Calculated properties

a-HfO$_2$ (6.7 OH/nm²), reaction [C3H4F3S]* + Hf(NMe2)4 → NMe2* + [C3H4F3S]Hf(NMe2)3 (Hf(NMe2)4 = tetrakis(dimethylamido)hafnium) at a full inhibitor layer of CF3C2H4SH (bound by CF3C2H4SH + OH* → C3H4SF3* + H2O; 3.3 per nm²), at a gas pressure of 10 Pa, in a 1.19 nm² simulation cell by transition-state theory on r2SCAN+rVV10 (remark: not checked against measurements; from a constrained structure, not a true saddle; one patch of a glass that a learned potential made; with estimated vibrations) => log10 of the prefactor of the reaction from the adsorbed state in s⁻¹ (250 °C) 7.2, log10 of the rate constant of the reaction from the adsorbed state in s⁻¹ (250 °C) -8.2
a-TiO$_2$ (4.1 OH/nm²), reaction Ru(acac)2(CO)2 → Ru(acac)(CO)2* + acac* (Ru(acac)2(CO)2 = bis(acetylacetonato)dicarbonylruthenium), in-plane cell area 1.46 nm² by HSE06-D3(BJ)//r2SCAN+rVV10 (remark: r2SCAN+rVV10 missed its lab check on barriers; one patch of a glass that a learned potential made; the saddle may be that of another motion) => transition-state energy (relative to the separated reactants) -0.98 eV, largest barrier from a minimum on the path itself 0.71 eV
Ru(0001) (clean surface), tris(acetylacetonato)rhodium adsorbed on a full inhibitor layer of aniline (bound by aniline → C6H6N* + ½ H2; 1.9 per nm²), less one molecule per cell,, in-plane cell area 1.57 nm² by transition-state theory on r2SCAN+rVV10 (remark: not checked against measurements; with estimated vibrations) => Arrhenius activation energy of molecular desorption (250 °C) 2.08 eV, log10 of the prefactor of molecular desorption in s⁻¹ (250 °C) 22.8, log10 of the rate constant of molecular desorption in s⁻¹ (150 °C) -2.1, log10 of the rate constant of molecular desorption in s⁻¹ (250 °C) 2.7, log10 of the rate constant of molecular desorption in s⁻¹ (350 °C) 5.9
Co(0001) (clean surface), reaction [C4H9S]* + CoCp2 → C5H5* + [C4H9S]Co(C5H5) (CoCp2 = bis(cyclopentadienyl)cobalt) at a full inhibitor layer of butanethiol (bound by BuSH → C4H9S* + ½ H2; 6.1 per nm²), in-plane cell area 1.47 nm² by optB88-vdW//r2SCAN+rVV10 (remark: not checked against measurements; a structure isn't fully relaxed; an inhibitor lifts off the surface, over an unknown barrier; from a constrained structure, not a true saddle; its electronic state is in doubt) => activation barrier (from the adsorbed state) 4.76 eV
Mo(110) (clean surface), reaction MoCl5 → MoCl4* + Cl* at a full inhibitor layer of octylphosphonic acid (bound by OctPO3H2 → PC8H18O3* + ½ H2; 5.9 per nm²), in-plane cell area 1.54 nm² by optB88-vdW//r2SCAN+rVV10 (remark: not checked against measurements; from a constrained structure, not a true saddle) => transition-state energy (relative to the separated reactants) 7.40 eV
θ-TaN(0001) with 1 ML NH on the next-layer N sites, reaction N-H* + MoO2Cl2 → N-MoOCl2(OH)*, at a gas pressure of 10 Pa, in a 0.89 nm² simulation cell by transition-state theory on optB88-vdW//r2SCAN+rVV10 (remark: r2SCAN+rVV10 missed its lab check on sticking probabilities; a structure isn't fully relaxed; crowded by its periodic images; its electronic state is in doubt; the adsorbed molecule is an ion; the product can fall back, so it assumes a further step that takes 1 s) => log10 of the net rate per site in s⁻¹, ignoring competing reactions (150 °C) -3.1, log10 of the net rate per site in s⁻¹, ignoring competing reactions (250 °C) -2.7, log10 of the net rate per site in s⁻¹, ignoring competing reactions (350 °C) -3.9, log10 of the net rate per site in s⁻¹, ignoring competing reactions (450 °C) -5.2
Si0.5Ge0.5(100), with OH on each dimer's Si and H on its Ge, on alternate sides of the row versus amorphous SiO2 with 4.1 OH per nm², initial uptake of tricarbonyl(trimethylenemethane)ruthenium with no inhibitor, at 10 Pa precursor by transition-state theory on r2SCAN+rVV10 (no better than guessing on published processes) (remark: this method missed its lab check on sticking probabilities; first steps on ideal surfaces, not a film's selectivity; one patch of a glass that a learned potential made; the limits are for a further step that takes 1 s or no time; the reference surface relaxed to a lower form; the slab has a lower form; this approach missed its lab check on selectivity; uptake on hydroxylated SiGe is rough) => lower limit of log10 of the uptake rate on hydroxylated SiGe over that on SiO2 (250 °C) -5.2, lower limit of log10 of the uptake rate on hydroxylated SiGe over that on SiO2 (350 °C) -6.4, upper limit of log10 of the uptake rate on hydroxylated SiGe over that on SiO2 (250 °C) -1.1, upper limit of log10 of the uptake rate on hydroxylated SiGe over that on SiO2 (350 °C) 1.1
Pt(111) (clean surface), reaction MoO2Cl2 → MoO2Cl* + Cl* at a full inhibitor layer of acetic acid (bound by AcOH → C2H3O2* + ½ H2; 7.2 per nm²), less one molecule per cell,, in-plane cell area 1.67 nm² by optB88-vdW//r2SCAN+rVV10 (remark: not checked against measurements; includes a rearrangement of the surface; the inhibitors move aside, over an unknown barrier) => reaction energy (from the separated reactants to the adsorbed products) -0.76 eV
Cu(111) (clean surface), reaction [C6H5S]* + Ru(tmm)(CO)3 → [C6H5S]Ru(tmm)(CO)2* + CO (Ru(tmm)(CO)3 = tricarbonyl(trimethylenemethane)ruthenium) at a full inhibitor layer of benzenethiol (bound by PhSH → C6H5S* + ½ H2; 5.4 per nm²), less one molecule per cell,, at a gas pressure of 10 Pa, in a 1.48 nm² simulation cell by transition-state theory on rev-vdW-DF2//r2SCAN+rVV10 (remark: not checked against measurements; a lower path may exist; from a constrained structure, not a true saddle; with estimated vibrations) => log10 of the rate constant of the reaction from the adsorbed state in s⁻¹ (250 °C) -32.8
H/Si(110) (1 H on each first-layer Si), reaction Si-H* + Ge2H6 → Si-GeH2(GeH3)* + H2, in-plane cell area 1.25 nm² by ωB97M-V//r2SCAN+rVV10 (remark: not checked against measurements) => reaction energy (from the separated reactants to the adsorbed products) -0.33 eV, reaction energy (from the separated reactants to the separated products) -0.28 eV, desorption energy of the gaseous product 0.06 eV
a-Al$_2$O$_3$ (7.2 OH/nm²), reaction O-[C8H11O2Si]* + MoO2Cl2 → O-MoOCl2(O[C8H11O2Si])* at a full inhibitor layer of trimethoxy(phenyl)silane (bound by SiPh(OMe)3 + H* → SiC8H11O2* + CH4O; 1.8 per nm²), at a gas pressure of 10 Pa, in a 1.11 nm² simulation cell by transition-state theory on HSE06-D3(BJ)//r2SCAN+rVV10 (remark: not checked against measurements; a higher saddle may lie on the way; an unconfirmed saddle; one patch of a glass that a learned potential made; the slab has a lower form; with estimated vibrations) => log10 of the rate constant of the reaction from the adsorbed state in s⁻¹ (400 °C) 10.2
wz-CoO(0001) with 5.7 bridging OH nm⁻², as a model of the native oxide on cobalt, (cyclopentadienyl)tris(dimethylamido)hafnium adsorbed, at a gas pressure of 10 Pa, in a 1.40 nm² simulation cell by transition-state theory on HSE06-D3(BJ)//r2SCAN+rVV10 (remark: not checked against measurements; includes a rearrangement of the surface) => log10 of the equilibrium fractional coverage by the intact molecule, ignoring reactions (250 °C) -4.1
Mo native oxide, modeled as a-MoO$_3$ with 4.1 OH/nm², reaction [C2H5O]* + MoO2Cl2 → Cl* + [C2H5O]MoO2Cl at a full inhibitor layer of ethanol (bound by EtOH + OH* → C2H5O* + H2O; 3.4 per nm²), in-plane cell area 1.46 nm² by optB88-vdW//r2SCAN+rVV10 (remark: not checked against measurements; a structure isn't fully relaxed; from a constrained structure, not a true saddle; one patch of a glass that a learned potential made) => transition-state energy (relative to the separated reactants) -0.47 eV, activation barrier (from the adsorbed state) 0.39 eV
methylated amorphous SiO2 (a model of SiOCH), with 2.8 Si-CH3 and 1.4 OH per nm², carrying the product of O-H* + Mo(MeCp)(CO)2(NO) → O-Mo(CO)2(NO)* + MeCpH, reaction Mo(CO)2(NO)* + H2 → Mo(CO)(NO)(H2)* + CO, at a gas pressure of 10 Pa, in a 1.45 nm² simulation cell by transition-state theory on rev-vdW-DF2//r2SCAN+rVV10 (remark: not checked against measurements; a lower path may exist; one patch of a glass that a learned potential made; the slab may have a lower form) => log10 of the net rate per site in s⁻¹, ignoring competing reactions (150 °C) -19.6, log10 of the net rate per site in s⁻¹, ignoring competing reactions (250 °C) -15.2, log10 of the net rate per site in s⁻¹, ignoring competing reactions (350 °C) -12.1, log10 of the net rate per site in s⁻¹, ignoring competing reactions (450 °C) -9.9
Ir(111) (clean surface), tetrakis(dimethylamido)hafnium adsorbed on a full inhibitor layer of aniline (bound by aniline → aniline*; 1.3 per nm²), less one molecule per cell,, in-plane cell area 1.59 nm² by r2SCAN+rVV10 => shortest distance from the molecule's Hf to the surface's Ir 2.84 Å, height of the precursor's Hf above the undisturbed layer's top heavy atom 0.3 Å, net Bader charge of the adsorbed molecule 0.36 e
La$_2$O$_3$(0001) (hexagonal, hydroxylated, 10.0 OH/nm²), reaction O-H* + HfCl4 → O-HfCl3* + HCl at a full inhibitor layer of aniline (bound by aniline + OH* → C6H6N* + H2O; 3.3 per nm²), less one molecule per cell,, in-plane cell area 1.20 nm² by HSE06-D3(BJ)//r2SCAN+rVV10 (remark: not checked against measurements; the slab has a lower form; the surface has many forms, and lower ones may exist) => reaction energy (from the separated reactants to the separated products) -1.74 eV
clean (100) surface of TiN, GaCl3 adsorbed on a full inhibitor layer of aniline (bound by aniline → C6H6N* + ½ H2; 4.5 per nm²), less one molecule per cell,, in-plane cell area 1.78 nm² by transition-state theory on r2SCAN+rVV10 (remark: not checked against measurements; with estimated vibrations) => Arrhenius activation energy of molecular desorption (250 °C) 1.73 eV, log10 of the prefactor of molecular desorption in s⁻¹ (250 °C) 17.5, log10 of the rate constant of molecular desorption in s⁻¹ (150 °C) -3.1, log10 of the rate constant of molecular desorption in s⁻¹ (250 °C) 0.8, log10 of the rate constant of molecular desorption in s⁻¹ (350 °C) 3.5
W(110) (clean surface), reaction Hf(MeCp)2Me2 → C14H19Hf* + H* (by C-H scission; Hf(MeCp)2Me2 = dimethylbis(methylcyclopentadienyl)hafnium) at a full inhibitor layer of butanethiol (bound by BuSH → C4H9S* + ½ H2; 6.1 per nm²), at a gas pressure of 10 Pa, in a 1.48 nm² simulation cell by transition-state theory on optB88-vdW//r2SCAN+rVV10 (remark: not checked against measurements; from a constrained structure, not a true saddle; the inhibitors move aside, over an unknown barrier; with estimated vibrations) => log10 of the rate constant of the reaction from the adsorbed state in s⁻¹ (250 °C) -55.3
Rh(111) (clean surface), reaction MoF6 → MoF5* + F*, in-plane cell area 0.99 nm² by optB88-vdW//r2SCAN+rVV10 (remark: r2SCAN+rVV10 missed its lab check on barriers; its electronic state is in doubt; r2SCAN+rVV10's magnetism here may be an artefact) => activation barrier (from the adsorbed state) 0.48 eV, transition-state energy (relative to the separated reactants) -0.60 eV
amorphous Si3N4 with 4.3 NH2 and 4.3 NH per nm², carrying the product of RuCpEt(CO)2 → RuC9H10O2* (with new covalent bonds), reaction Ru(C5H5)Et(CO)2* + H2 → RuH(C5H5)(CO)2* + C2H6, in-plane cell area 1.16 nm² by r2SCAN+rVV10 (remark: not checked against measurements; a higher saddle may lie on the way; an approximate top, which may be no true saddle; its edge-sharing tetrahedra may be unusually reactive; one patch of a glass that a learned potential made; the adsorbed and transition states count from slightly different forms of the surface; the reference surface relaxed to a lower form; the slab has a lower form) => activation barrier (from the adsorbed state) 1.87 eV
hydrogen-passivated Si$_{0.5}$Ge$_{0.5}$(100)-(2×1) surface with a single H on every dimer atom, reaction Ge-H* + SiH3Cl → Ge-SiH3* + HCl, in-plane cell area 1.22 nm² by r2SCAN+rVV10 (remark: one random arrangement of the alloy) => length of the new Si-Ge bond in the product 2.37 Å
m-ZrO$_2$($\bar{1}$11) hydroxylated with 4.5 bridging OH nm⁻², reaction O-H* + Ru(cymene)(chd) → O-Ru(cymene)(chd·H)* (Ru(cymene)(chd) = (1,3-cyclohexadiene)(p-cymene)ruthenium), in-plane cell area 1.33 nm² by optB88-vdW//r2SCAN+rVV10 (remark: r2SCAN+rVV10 missed its lab check on barriers; a lower path may exist; the saddle may be that of another motion) => activation barrier (from the adsorbed state) 1.01 eV, transition-state energy (relative to the separated reactants) -0.29 eV
a-Ta$_2$O$_5$ (4.7 OH/nm²), MoCl5 adsorbed on a full inhibitor layer of ethanol (bound by EtOH + OH* → C2H5O* + H2O; 4.7 per nm²), less one molecule per cell,, in-plane cell area 1.27 nm² by transition-state theory on HSE06-D3(BJ)//r2SCAN+rVV10 (remark: not checked against measurements; it binds more strongly between the inhibitors; one patch of a glass that a learned potential made; rates may be too high at low temperature; the slab has a lower form; with estimated vibrations) => log10 of the rate constant of molecular desorption in s⁻¹ (250 °C) 4.7, log10 of the rate constant of molecular desorption in s⁻¹ (400 °C) 7.3, log10 of the rate constant of molecular desorption in s⁻¹ (550 °C) 8.9
bare C54-TiSi2(001), reaction C4H9S* → C4H9* + S* at a full inhibitor layer of butanethiol (bound by BuSH → C4H9S* + H*; 5.1 per nm²), 1.57 nm² cell by rev-vdW-DF2//r2SCAN+rVV10 (remark: r2SCAN+rVV10 missed its lab check on layers' densities and losses; the products may lie far above their lowest places; the slab has a lower form) => reaction energy (to the adsorbed products) 0.56 eV
clean WC(0001) (W-terminated), reaction MoO2Cl2 → MoOCl* + O* + Cl* (in which further bonds part too), in-plane cell area 0.88 nm² by RPBE//r2SCAN+rVV10 (remark: r2SCAN+rVV10 missed its lab check on barriers; a bond of the adsorbed molecule is much longer than in the gas; a lower path may exist; a lower, reacted state exists; a structure isn't fully relaxed; other bonds change too) => activation barrier (from the adsorbed state) 1.19 eV
amorphous WO3 with 4.1 OH per nm² (a model of tungsten's native oxide), reaction C6H11O* + H* → C6H12O at a full inhibitor layer of 3-hexyne (bound by hexyne + H* → C6H11*; 2.7 per nm²), 1.46 nm² cell by optB88-vdW//r2SCAN+rVV10 (remark: r2SCAN+rVV10 missed its lab check on layers' densities and losses; one patch of a glass that a learned potential made) => activation barrier 1.76 eV, reaction energy (to the adsorbed products) 0.49 eV, reaction energy (to the separated products) 2.20 eV, desorption energy of the gaseous product 1.71 eV